Calculated properties

Calculations on the (100) surface of NiAu [P4/nmm] (11.3 Å film) with HSE06 hybrid DFT (remark: doubtful: the cells may be in different spin or electronic states, so their differences needn't come from the stated change) yield a work function of 4.7 eV.